Simulation summary

PET-MAD-S 1.6+D3(BJ) (machine-learned potential) predicts that a 2D slab of hexagonal InS (P6$_3$/mmc, no. 194) (1L) has an energy of formation of -0.70 eV/atom. PBE+D3(BJ) predicts that a sheet of WSeTe (R3m) (1 layer) has an energy of formation of -0.16 eV/atom.